Simulation summary

We ran r²SCAN on Ti8MnCu3 (P4/mmm) (remark: the magnetic order is undecided) and found that its net spin moment is 0.25 μB/atom.